DFT results

Formula	Space group	System	Method	Remark	Result
As vacancy near the interface of Al2O3 on cation-terminated In0.5Ga0.5As(001)	-	7.9 Å into the In0.5Ga0.5As from interface 1, its upper cation-terminated (001) face against Al2O3	TASK	one site in one model; a metastable level in HSE06; the same calculation in HSE06 missed its lab check	thermodynamic charge transition level ε(+1/0) referenced to the In0.5Ga0.5As valence band maximum 0.62 eV; thermodynamic charge transition level ε(0/-1) referenced to the In0.5Ga0.5As valence band maximum 0.64 eV
4H-SiC	P63mc	vanadium (V, which isn't a vacancy) on Si's site, 4H polytype, charge -1, spin 1, on the quasi-cubic site of Si, about C3v symmetry, nucleus: V with 4 C at 2.02 to 2.06 Å, part of the defect and with the most spin	HSE06	transition-metal guests' couplings missed their lab check; the orbital term is left out, and may be large	smallest-magnitude principal value of the ⁵¹V hyperfine tensor -57.1 MHz; A(⁵¹V) principal value (second largest in magnitude) -77.0 MHz; strongest principal component of the vanadium-51 hyperfine coupling -77.0 MHz; core spin-polarization contribution to A_iso(⁵¹V) -231 MHz
SiH2Cl2* → SiH2Cl* + Cl* on Co/Si-terminated CoSi(100) with 1.3 iPr-amd per nm²	-	1.56 nm² cell, iPr-amd: N,N'-diisopropylacetamidinate	RPBE//rev-vdW-DF2	it may split as it lands; the barrier may be too high, as the path starts above the reactants' lowest state	transition-state energy relative to the adsorbed reactant 0.64 eV
the reaction (CH3)2NNH2* → N(CH3)2* + NH2* on Ir(111) precovered with 1.9 (Cp) per nm²	-	1.61 nm² cell	r2SCAN+rVV10//rev-vdW-DF2	the same calculation in rev-vdW-DF2 missed its lab check on clean surfaces' barriers; the layer has a lower arrangement that the search missed; the clean surface's cell may differ in width	transition-state energy relative to that on the clean surface, both referenced to the gas phase 0.54 eV